DFT results

At the r2SCAN level, an O vacancy with added NH near the interface of amorphous SiO2 on β-Ga2O3(-201) (1.0 Å into the β-Ga2O3 from interface 1) (remark: one site in one model; shallow levels aren't counted; the passivant doesn't stay bonded at the defect; a charge that is stable in HSE06 wasn't tried in r2SCAN) shows a most stable charge state q with Fermi level at the valence-band maximum of β-Ga$_{2}$O$_{3}$ of 1 e and a ground-state charge q at the n-type limit (E$_{F}$ = CBM) of β-Ga$_{2}$O$_{3}$ of 0.00 e.